Computed values

Sr$_3$TeSe$_2$ (space group Immm, no. 71) / r²SCAN+rVV10 / C11 78.5 GPa / C12 13.2 GPa / C13 36.8 GPa / C22 100 GPa / C23 13.0 GPa / C33 78.4 GPa
Cr$_3$NiB$_2$ (space group Fmm2, no. 42) / r2SCAN / C11 415 GPa / C12 144 GPa / C13 158 GPa / C22 462 GPa / C23 107 GPa / C33 466 GPa
LiBa$_2$ReN$_4$ (space group P2$_1$/m, no. 11) / r2SCAN / C11 113 GPa / C12 38.8 GPa / C13 52.7 GPa / C22 157 GPa / C23 33.7 GPa / C33 96.4 GPa
BiSb$_3$Se$_6$ (space group P2$_1$/m, no. 11) / r²SCAN+rVV10 / C11 56.2 GPa / C12 24.6 GPa / C13 24.0 GPa / C22 79.7 GPa / C23 15.2 GPa / C33 31.6 GPa
Hf$_2$GaAs$_3$ (space group P$\bar{4}$m2, no. 115) / r2SCAN / C11 217 GPa / C12 70.4 GPa / C13 68.3 GPa / C33 225 GPa / C44 43.2 GPa / C66 119 GPa
Ba$_2$Au$_4$Ge$_3$Sb (space group P$\bar{4}$m2, no. 115) / r2SCAN / C11 94.8 GPa / C12 54.8 GPa / C13 63.4 GPa / C33 98.3 GPa / C44 28.8 GPa / C66 25.5 GPa
Ca$_2$Ir$_3$Si$_5$ (space group C2/c, no. 15) / r2SCAN / C44 81.1 GPa / C55 81.4 GPa / C66 92.0 GPa / C15 6.4 GPa / C25 -0.5 GPa / C35 -2.8 GPa
CaTi$_2$Pd$_9$ (space group P4/mmm, no. 123) / r2SCAN / C11 213 GPa / C12 133 GPa / C13 122 GPa / C33 214 GPa / C44 80.8 GPa / C66 96.6 GPa
Cu2MnSnTe4 (space group I-42m) / r²SCAN+rVV10 / C11 66.1 GPa / C12 43.4 GPa / C13 42.8 GPa / C33 70.1 GPa / C44 25.5 GPa / C66 28.0 GPa
AgCrHfS$_4$ (space group Imma, no. 74) / r2SCAN / C44 32.9 GPa / C55 36.5 GPa / C66 18.9 GPa
MgTi$_5$S$_{10}$ (space group P$\bar{1}$, no. 2) / r2SCAN / C11 147 GPa / C12 22.4 GPa / C13 31.4 GPa / C22 65.1 GPa / C23 36.2 GPa / C33 110 GPa
C16H15NO (space group P1) / r²SCAN+rVV10 / C44 5.4 GPa / C55 7.2 GPa / C66 3.4 GPa / C14 -1.2 GPa / C15 0.3 GPa / C16 -0.5 GPa